Relaxed structures from a DFT study of interstitial O at the threading edge (a-type) dislocation in GaN (P63mc)

They can include metastable forms and reference structures, such as a clean host or a free molecule. Learned potentials proposed many of the starting structures, and made any amorphous part.

The defect in the dipole's cell (Ga340N340O, charge -2), relaxed in r2SCAN:
681
Lattice="27.1075 0 -0.0001 1.6682 27.6389 -0.0003 0 0 10.3674" pbc="T T T"
Ga 19.567 0.152 0.012
Ga 22.948 0.294 0.021
Ga 26.333 0.458 0.018
Ga 2.622 0.638 0.011
Ga 6.028 0.775 0.004
Ga 17.92 2.884 0.001
Ga 21.209 2.91 0.009
Ga 24.538 3.034 0.011
Ga 0.789 3.192 0.011
Ga 4.219 3.404 0.014
Ga 19.566 5.626 0.003
Ga 22.781 5.68 0.006
Ga 26.012 5.812 0.007
Ga 2.115 6.003 0.006
Ga 18.019 8.402 -0.001
Ga 21.127 8.408 0.005
Ga 24.225 8.504 0.01
Ga 27.274 8.684 0.011
Ga 3.103 8.982 0.005
Ga 22.629 11.235 0.008
Ga 25.646 11.413 0.012
Ga 1.513 11.664 0.011
Ga 4.504 11.876 0.004
Ga 21.09 13.962 0
Ga 24.086 14.147 0.012
Ga 27.071 14.38 0.018
Ga 2.971 14.578 0.013
Ga 6.033 14.645 0.004
Ga 22.513 16.878 0.009
Ga 25.497 17.108 0.032
Ga 1.416 17.297 0.023
Ga 4.486 17.399 0.013
Ga 7.57 17.405 0.001
Ga 23.807 19.837 0.04
Ga 26.875 20.004 0.034
Ga 2.887 20.13 0.021
Ga 6.022 20.181 0.008
Ga 24.956 22.623 0.043
Ga 28.248 22.791 0.024
Ga 4.399 22.905 0.012
Ga 7.626 22.926 0
Ga 19.568 24.99 0.002
Ga 23.011 25.181 0.037
Ga 26.418 25.37 0.031
Ga 2.679 25.536 0.017
Ga 6.019 25.657 0.006
Ga 5.111 6.481 0.097
Ga 20.86 19.626 0.105
Ga 21.633 22.408 0.315
N 20.142 21.306 0.543
N 18.237 19.496 1.801
N 15.293 19.867 1.849
N 17.4 22.449 1.845
N 9.903 5.994 1.945
N 5.299 6.398 1.949
N 18.019 8.406 1.945
N 14.931 8.498 1.942
N 11.894 8.681 1.941
N 3.122 8.987 1.931
N 8.973 8.98 1.917
N 6.042 9.249 1.893
N 16.529 11.236 1.928
N 19.576 11.172 1.935
N 22.627 11.234 1.947
N 13.527 11.424 1.931
N 1.508 11.677 1.947
N 10.571 11.679 1.929
N 4.493 11.896 1.931
N 7.578 11.895 1.926
N 18.059 13.946 1.906
N 21.095 13.945 1.93
N 24.095 14.126 1.949
N 15.074 14.159 1.913
N 12.106 14.409 1.922
N 2.964 14.592 1.949
N 9.103 14.598 1.932
N 6.034 14.657 1.941
N 19.575 16.599 1.865
N 22.571 16.792 1.939
N 16.617 16.859 1.877
N 13.655 17.149 1.902
N 10.639 17.329 1.926
N 7.574 17.415 1.942
N 12.248 20.053 1.914
N 9.151 20.157 1.938
N 14.097 22.688 1.923
N 10.856 22.848 1.94
N 16.068 25.219 1.933
N 12.668 25.441 1.945
N 19.568 0.148 1.981
N 16.229 0.159 1.964
N 12.83 0.347 1.956
N 22.974 0.3 1.981
N 26.346 0.436 1.978
N 2.627 0.611 1.976
N 9.425 0.555 1.962
N 6.027 0.755 1.978
N 14.623 2.949 1.961
N 17.917 2.879 1.965
N 21.211 2.901 1.972
N 24.551 3.026 1.973
N 11.265 3.13 1.962
N 0.802 3.174 1.974
N 4.225 3.378 1.983
N 7.83 3.374 1.965
N 19.565 5.624 1.96
N 16.356 5.656 1.956
N 22.786 5.676 1.964
N 13.143 5.773 1.954
N 26.027 5.81 1.965
N 2.154 5.998 1.967
N 21.127 8.41 1.951
N 24.229 8.508 1.956
N 27.285 8.697 1.953
N 25.644 11.417 1.953
N 27.064 14.393 1.958
N 25.509 17.116 1.972
N 1.421 17.307 1.962
N 4.488 17.408 1.953
O 21.04 19.193 1.952
N 23.858 19.824 1.982
N 26.91 20.007 1.975
N 2.901 20.132 1.965
N 6.028 20.184 1.953
N 25.075 22.621 1.992
N 28.291 22.784 1.977
N 4.413 22.896 1.967
N 7.634 22.919 1.955
N 19.574 24.987 1.978
N 23.081 25.249 1.992
N 26.445 25.356 1.989
N 2.69 25.517 1.976
N 6.021 25.64 1.969
N 9.322 25.613 1.959
Ga 19.016 21.268 2.206
N 21.994 22.574 2.161
Ga 18.034 15.757 2.547
Ga 19.538 18.36 2.535
Ga 16.671 18.709 2.486
Ga 13.733 18.998 2.541
Ga 15.695 21.672 2.495
Ga 17.754 24.239 2.527
Ga 16.259 2.006 2.591
Ga 19.561 1.99 2.601
Ga 22.91 2.118 2.607
Ga 12.91 2.178 2.59
Ga 26.262 2.259 2.608
Ga 2.555 2.445 2.606
Ga 9.528 2.371 2.605
Ga 6.022 2.626 2.609
Ga 17.95 4.717 2.596
Ga 21.184 4.739 2.601
Ga 14.721 4.788 2.592
Ga 24.443 4.852 2.603
Ga 0.6 5 2.598
Ga 11.481 4.958 2.598
Ga 3.927 5.221 2.587
Ga 16.446 7.493 2.593
Ga 19.572 7.461 2.597
Ga 22.706 7.511 2.602
Ga 13.351 7.609 2.594
Ga 25.822 7.638 2.605
Ga 1.769 7.818 2.601
Ga 10.312 7.804 2.604
Ga 4.686 8.103 2.577
Ga 18.035 10.239 2.588
Ga 21.116 10.242 2.597
Ga 14.976 10.335 2.586
Ga 24.185 10.342 2.604
Ga 11.97 10.524 2.587
Ga 27.21 10.532 2.604
Ga 3.07 10.796 2.599
Ga 9.015 10.816 2.594
Ga 6.032 11.016 2.594
Ga 19.573 12.996 2.581
Ga 16.516 13.063 2.572
Ga 22.635 13.057 2.6
Ga 25.649 13.249 2.607
Ga 13.524 13.267 2.575
Ga 1.516 13.504 2.606
Ga 10.556 13.513 2.583
Ga 4.513 13.697 2.602
Ga 7.558 13.698 2.594
Ga 21.107 15.754 2.583
Ga 24.115 15.944 2.61
Ga 15.065 16.002 2.553
Ga 27.071 16.229 2.615
Ga 12.104 16.251 2.568
Ga 2.977 16.412 2.609
Ga 9.091 16.422 2.587
Ga 6.034 16.476 2.599
Ga 22.586 18.58 2.636
Ga 25.442 18.962 2.625
Ga 1.379 19.137 2.616
Ga 4.476 19.236 2.604
Ga 7.587 19.244 2.592
Ga 10.682 19.163 2.574
Ga 26.71 21.833 2.618
Ga 12.445 21.878 2.563
Ga 2.82 21.962 2.608
Ga 6.028 22.016 2.596
Ga 9.232 21.988 2.582
Ga 24.779 24.428 2.611
Ga 14.318 24.497 2.56
Ga 28.154 24.606 2.61
Ga 4.378 24.731 2.601
Ga 10.962 24.679 2.577
Ga 7.666 24.755 2.591
Ga 19.566 26.857 2.591
Ga 16.16 27.042 2.578
Ga 22.979 27.039 2.611
Ga 26.354 27.175 2.612
Ga 2.634 27.344 2.607
Ga 12.758 27.263 2.585
Ga 6.018 27.486 2.598
Ga 9.357 27.457 2.592
Ga 8.379 5.058 2.707
Ga 7.422 8.317 2.724
Ga 23.495 21.64 2.658
Ga 21.433 24.243 2.664
N 18.892 21.276 4.252
N 19.603 18.373 4.419
N 16.656 18.671 4.411
N 14.725 4.802 4.547
N 11.479 4.977 4.549
N 3.875 5.216 4.548
N 8.265 5.158 4.533
N 16.449 7.488 4.538
N 19.574 7.459 4.543
N 22.706 7.509 4.547
N 13.357 7.598 4.534
N 25.813 7.629 4.546
N 1.747 7.803 4.539
N 10.326 7.782 4.531
N 4.642 8.132 4.493
N 7.404 8.056 4.533
N 18.032 10.227 4.529
N 21.121 10.231 4.537
N 14.968 10.317 4.525
N 24.194 10.327 4.544
N 11.956 10.501 4.527
N 27.219 10.513 4.544
N 3.073 10.786 4.529
N 8.997 10.768 4.523
N 6.032 10.986 4.509
N 16.505 13.045 4.509
N 19.575 12.98 4.519
N 22.651 13.041 4.537
N 13.504 13.241 4.514
N 25.663 13.233 4.547
N 1.53 13.484 4.543
N 10.534 13.483 4.521
N 4.52 13.677 4.531
N 7.548 13.675 4.524
N 18.034 15.746 4.478
N 21.12 15.739 4.516
N 24.119 15.945 4.55
N 15.05 15.974 4.489
N 12.084 16.222 4.51
N 2.986 16.395 4.547
N 9.078 16.401 4.525
N 6.033 16.461 4.537
N 22.537 18.625 4.539
N 13.718 18.97 4.488
N 10.672 19.147 4.52
N 7.583 19.234 4.538
N 15.677 21.672 4.453
N 12.443 21.879 4.52
N 9.23 21.99 4.539
N 17.754 24.321 4.492
N 14.319 24.528 4.525
N 10.959 24.7 4.541
N 16.155 27.088 4.544
N 12.754 27.296 4.547
N 16.259 2.037 4.555
N 19.569 2.017 4.564
N 22.907 2.14 4.567
N 12.908 2.211 4.551
N 26.259 2.289 4.566
N 9.517 2.407 4.563
N 2.553 2.478 4.571
N 6.026 2.664 4.581
N 17.954 4.729 4.551
N 21.187 4.753 4.555
N 24.437 4.864 4.556
N 0.583 5.008 4.553
N 27.085 16.206 4.555
N 25.443 18.933 4.57
N 1.383 19.125 4.562
N 4.477 19.227 4.55
N 23.476 21.596 4.617
N 26.693 21.828 4.583
N 2.815 21.966 4.566
N 6.027 22.019 4.553
N 21.362 24.295 4.622
N 24.787 24.458 4.588
N 28.157 24.628 4.574
N 4.381 24.75 4.565
N 7.665 24.77 4.553
N 19.567 26.906 4.567
N 22.97 27.058 4.58
N 26.356 27.209 4.574
N 2.637 27.376 4.57
N 6.022 27.514 4.567
N 9.354 27.485 4.56
Ga 18.25 19.602 4.947
Ga 17.508 22.429 4.965
Ga 16.621 16.882 5.122
Ga 13.656 17.135 5.146
Ga 15.332 19.858 5.112
Ga 14.153 22.68 5.13
Ga 16.23 0.177 5.177
Ga 19.568 0.161 5.197
Ga 22.957 0.306 5.208
Ga 12.839 0.367 5.174
Ga 26.336 0.46 5.202
Ga 2.624 0.637 5.195
Ga 9.437 0.578 5.179
Ga 6.031 0.772 5.188
Ga 17.92 2.887 5.186
Ga 21.21 2.914 5.193
Ga 14.627 2.962 5.178
Ga 24.54 3.038 5.197
Ga 11.27 3.15 5.173
Ga 0.79 3.192 5.195
Ga 4.22 3.403 5.198
Ga 7.849 3.428 5.18
Ga 19.566 5.627 5.187
Ga 16.361 5.657 5.181
Ga 22.782 5.681 5.191
Ga 13.149 5.771 5.175
Ga 26.013 5.812 5.191
Ga 2.115 6.002 5.19
Ga 9.879 5.982 5.159
Ga 18.019 8.403 5.183
Ga 21.127 8.407 5.189
Ga 14.932 8.49 5.18
Ga 24.226 8.502 5.195
Ga 11.896 8.663 5.181
Ga 27.276 8.682 5.196
Ga 8.934 8.923 5.172
Ga 3.104 8.981 5.189
Ga 6.068 9.2 5.165
Ga 16.523 11.232 5.175
Ga 19.574 11.171 5.182
Ga 22.631 11.229 5.194
Ga 13.518 11.411 5.172
Ga 25.651 11.406 5.198
Ga 1.516 11.662 5.194
Ga 10.552 11.653 5.174
Ga 4.505 11.875 5.187
Ga 7.57 11.87 5.18
Ga 21.095 13.947 5.185
Ga 18.053 13.957 5.164
Ga 24.099 14.126 5.204
Ga 15.065 14.155 5.157
Ga 12.094 14.391 5.166
Ga 27.076 14.377 5.202
Ga 2.975 14.577 5.197
Ga 6.036 14.645 5.188
Ga 9.093 14.581 5.179
Ga 19.567 16.636 5.167
Ga 22.552 16.809 5.22
Ga 25.514 17.102 5.213
Ga 1.424 17.296 5.208
Ga 10.639 17.315 5.169
Ga 4.491 17.399 5.197
Ga 7.575 17.405 5.185
Ga 12.269 20.041 5.154
Ga 26.894 20 5.223
Ga 2.896 20.13 5.205
Ga 6.03 20.181 5.192
Ga 9.161 20.151 5.177
Ga 28.263 22.794 5.213
Ga 4.408 22.905 5.197
Ga 7.641 22.924 5.183
Ga 10.877 22.852 5.166
Ga 19.553 25.019 5.196
Ga 16.094 25.228 5.155
Ga 23.049 25.231 5.247
Ga 26.426 25.374 5.21
Ga 2.683 25.537 5.201
Ga 12.689 25.453 5.166
Ga 9.329 25.626 5.179
Ga 6.023 25.655 5.19
Ga 5.111 6.481 5.281
Ga 20.957 19.33 5.27
Ga 23.854 19.804 5.267
Ga 21.892 22.547 5.284
Ga 25.013 22.633 5.251
N 18.183 19.475 6.864
N 17.331 22.511 6.919
N 16.228 0.159 7.148
N 12.828 0.35 7.139
N 9.424 0.555 7.145
N 14.624 2.949 7.145
N 17.919 2.877 7.149
N 11.264 3.131 7.146
N 7.83 3.374 7.149
N 19.565 5.624 7.144
N 16.357 5.656 7.139
N 22.785 5.676 7.148
N 13.144 5.774 7.138
N 26.024 5.809 7.15
N 9.903 5.994 7.129
N 5.298 6.398 7.133
N 18.02 8.409 7.129
N 21.127 8.413 7.136
N 14.933 8.501 7.126
N 24.227 8.512 7.14
N 11.894 8.681 7.124
N 27.283 8.699 7.138
N 3.121 8.988 7.114
N 8.972 8.981 7.101
N 6.041 9.249 7.077
N 16.532 11.243 7.113
N 19.576 11.181 7.12
N 22.625 11.244 7.132
N 13.527 11.425 7.113
N 25.639 11.427 7.138
N 1.506 11.678 7.131
N 10.571 11.679 7.112
N 4.492 11.896 7.115
N 7.577 11.895 7.11
N 18.063 13.968 7.093
N 21.09 13.967 7.114
N 15.074 14.16 7.094
N 24.083 14.154 7.139
N 12.106 14.409 7.107
N 27.061 14.396 7.141
N 2.962 14.592 7.133
N 9.102 14.598 7.115
N 6.033 14.657 7.125
N 19.574 16.669 7.076
N 16.61 16.866 7.051
N 22.541 16.866 7.144
N 13.652 17.149 7.087
N 1.416 17.308 7.147
N 10.637 17.329 7.109
N 4.486 17.408 7.137
N 7.572 17.415 7.125
N 20.964 19.574 7.074
N 15.283 19.875 7.053
N 2.896 20.131 7.149
N 12.242 20.053 7.095
N 6.025 20.183 7.137
N 9.148 20.157 7.121
N 21.812 22.468 7.118
N 14.092 22.689 7.082
N 7.63 22.919 7.137
N 10.852 22.85 7.119
N 16.06 25.225 7.121
N 12.664 25.442 7.126
N 9.32 25.614 7.142
N 19.566 0.138 7.163
N 22.962 0.282 7.167
N 26.342 0.433 7.162
N 2.625 0.61 7.16
N 6.026 0.755 7.162
N 21.209 2.898 7.156
N 24.547 3.019 7.158
N 0.8 3.173 7.158
N 4.224 3.378 7.167
N 2.152 5.998 7.151
N 25.505 17.12 7.151
N 23.864 19.832 7.186
N 26.899 20.005 7.162
N 25.014 22.615 7.194
N 28.268 22.779 7.164
N 4.405 22.895 7.151
N 19.547 24.981 7.168
N 23.055 25.195 7.199
N 26.44 25.351 7.168
N 2.686 25.514 7.16
N 6.018 25.639 7.153
Ga 18.508 21.176 7.601
Ga 18.041 15.79 7.736
Ga 15.064 16 7.734
Ga 19.589 18.491 7.708
Ga 16.661 18.7 7.689
Ga 13.72 18.996 7.73
Ga 15.651 21.683 7.727
Ga 12.437 21.881 7.738
Ga 17.732 24.245 7.721
Ga 14.309 24.497 7.741
Ga 16.26 2.006 7.775
Ga 19.562 1.983 7.785
Ga 22.904 2.106 7.793
Ga 12.909 2.18 7.774
Ga 26.26 2.257 7.792
Ga 2.553 2.444 7.79
Ga 9.527 2.372 7.788
Ga 6.021 2.626 7.793
Ga 17.951 4.716 7.779
Ga 21.184 4.737 7.785
Ga 14.721 4.789 7.776
Ga 24.44 4.848 7.787
Ga 0.598 5 7.782
Ga 11.481 4.959 7.782
Ga 3.926 5.221 7.771
Ga 16.447 7.494 7.777
Ga 19.572 7.462 7.781
Ga 22.705 7.513 7.786
Ga 13.352 7.61 7.777
Ga 25.819 7.639 7.789
Ga 1.767 7.819 7.785
Ga 10.312 7.805 7.787
Ga 4.685 8.104 7.761
Ga 18.036 10.243 7.772
Ga 21.115 10.247 7.781
Ga 14.979 10.338 7.769
Ga 24.182 10.347 7.789
Ga 11.97 10.524 7.771
Ga 27.206 10.537 7.788
Ga 3.068 10.796 7.782
Ga 9.015 10.816 7.777
Ga 6.031 11.016 7.778
Ga 19.573 13.008 7.766
Ga 16.521 13.074 7.756
Ga 22.629 13.072 7.785
Ga 13.525 13.267 7.757
Ga 25.638 13.265 7.792
Ga 1.512 13.505 7.79
Ga 10.555 13.512 7.768
Ga 4.511 13.697 7.786
Ga 7.557 13.698 7.778
Ga 21.096 15.785 7.772
Ga 24.086 15.99 7.801
Ga 27.062 16.231 7.799
Ga 12.101 16.25 7.754
Ga 2.973 16.413 7.793
Ga 9.089 16.421 7.771
Ga 6.032 16.477 7.783
Ga 22.443 18.721 7.818
Ga 25.424 18.957 7.822
Ga 1.371 19.139 7.802
Ga 4.472 19.237 7.788
Ga 7.583 19.244 7.775
Ga 10.677 19.163 7.758
Ga 23.377 21.634 7.832
Ga 26.674 21.827 7.81
Ga 2.807 21.961 7.792
Ga 6.023 22.016 7.779
Ga 9.228 21.989 7.763
Ga 21.365 24.147 7.835
Ga 24.783 24.429 7.812
Ga 28.15 24.603 7.796
Ga 4.375 24.73 7.785
Ga 10.958 24.68 7.759
Ga 7.664 24.755 7.774
Ga 19.564 26.853 7.782
Ga 16.155 27.047 7.761
Ga 22.963 27.006 7.806
Ga 26.351 27.17 7.798
Ga 2.632 27.342 7.791
Ga 12.756 27.265 7.767
Ga 6.017 27.486 7.782
Ga 9.356 27.457 7.775
Ga 8.378 5.059 7.89
Ga 7.422 8.317 7.908
N 18.058 21.1 9.313
N 19.585 18.434 9.622
N 16.583 18.604 9.614
N 16.258 2.034 9.739
N 19.567 2.011 9.748
N 12.906 2.214 9.735
N 26.258 2.288 9.75
N 9.514 2.412 9.747
N 17.955 4.728 9.735
N 14.725 4.802 9.731
N 21.187 4.75 9.739
N 24.436 4.862 9.74
N 0.582 5.009 9.737
N 11.478 4.979 9.732
N 3.874 5.217 9.731
N 8.262 5.16 9.716
N 16.449 7.488 9.721
N 19.575 7.458 9.726
N 22.706 7.509 9.73
N 13.357 7.597 9.718
N 25.812 7.63 9.729
N 1.746 7.804 9.723
N 10.325 7.781 9.714
N 4.641 8.132 9.677
N 7.403 8.056 9.717
N 18.033 10.226 9.712
N 21.121 10.232 9.721
N 14.967 10.316 9.709
N 24.192 10.33 9.728
N 11.953 10.497 9.71
N 27.215 10.517 9.728
N 3.071 10.787 9.713
N 8.995 10.768 9.707
N 6.03 10.986 9.692
N 16.505 13.043 9.692
N 19.576 12.982 9.702
N 22.644 13.049 9.72
N 13.496 13.23 9.697
N 25.653 13.244 9.731
N 1.525 13.486 9.727
N 10.531 13.48 9.705
N 4.517 13.678 9.715
N 7.545 13.674 9.708
N 18.03 15.747 9.662
N 21.11 15.751 9.697
N 15.022 15.944 9.67
N 24.09 15.974 9.735
N 12.073 16.218 9.694
N 27.071 16.21 9.74
N 2.979 16.396 9.731
N 9.071 16.4 9.709
N 6.028 16.461 9.72
N 13.679 18.962 9.67
N 1.37 19.126 9.747
N 10.654 19.144 9.703
N 4.469 19.227 9.734
N 7.573 19.233 9.721
N 15.49 21.711 9.676
N 12.375 21.884 9.697
N 2.806 21.966 9.749
N 6.016 22.019 9.735
N 9.205 21.991 9.72
N 17.72 24.304 9.693
N 14.287 24.548 9.707
N 4.377 24.75 9.748
N 10.945 24.707 9.725
N 7.659 24.772 9.737
N 16.148 27.096 9.726
N 12.746 27.309 9.73
N 9.35 27.489 9.743
N 22.904 2.133 9.75
N 2.551 2.479 9.755
N 6.024 2.666 9.765
N 22.421 18.706 9.756
N 25.415 18.937 9.762
N 23.395 21.637 9.796
N 26.674 21.83 9.765
N 21.351 24.227 9.799
N 24.785 24.462 9.776
N 28.153 24.628 9.759
N 19.562 26.895 9.753
N 22.962 27.04 9.764
N 26.354 27.206 9.758
N 2.635 27.376 9.753
N 6.019 27.515 9.751
Ga 18.163 19.519 10.248
Ga 9.877 5.982 10.342
Ga 6.067 9.201 10.349
Ga 18.055 13.96 10.343
Ga 15.056 14.137 10.342
Ga 12.091 14.388 10.349
Ga 19.565 16.682 10.314
Ga 16.59 16.838 10.313
Ga 13.647 17.131 10.326
Ga 15.293 19.864 10.272
Ga 12.246 20.045 10.337
Ga 17.308 22.464 10.272
Ga 14.038 22.713 10.339
Ga 16.07 25.242 10.336
Ga 16.23 0.172 10.361
Ga 12.835 0.373 10.358
Ga 9.431 0.585 10.363
Ga 14.627 2.962 10.362
Ga 11.268 3.152 10.357
Ga 7.847 3.431 10.364
Ga 16.361 5.656 10.365
Ga 13.148 5.771 10.358
Ga 14.932 8.488 10.364
Ga 11.894 8.661 10.364
Ga 8.933 8.922 10.355
Ga 16.523 11.231 10.357
Ga 19.575 11.173 10.365
Ga 13.514 11.404 10.357
Ga 10.551 11.652 10.357
Ga 7.569 11.869 10.363
Ga 9.091 14.58 10.362
Ga 10.632 17.314 10.353
Ga 9.149 20.152 10.36
Ga 10.839 22.859 10.351
Ga 12.671 25.47 10.35
Ga 9.321 25.632 10.363
